First-principles data

GaN, silicon atom occupying a nitrogen lattice site, net spin 1 μB at charge 0 and 0 μB at charge -1 by DFT (r2SCAN) (remark: such barriers missed their lab check, and real ones can be far lower) → classical capture barrier from the configuration-coordinate curves (electron capture at charge 0) 0.18 eV, Marcus capture barrier (electron capture at charge 0) 0.21 eV, Marcus capture barrier (hole capture at charge -1) 0.37 eV